{"formula": "Sn₂Ge₂SSe₃", "sg": "#6", "case": "As atom occupying a Se lattice site (As_Se) (site 1 of 3), dopant: As, 16.7%", "xc": "DFT (LDA)", "computed maximum gap around the Fermi energy [eV]": 0.216, "computed E_LUMO − E_HOMO [eV]": 0.000}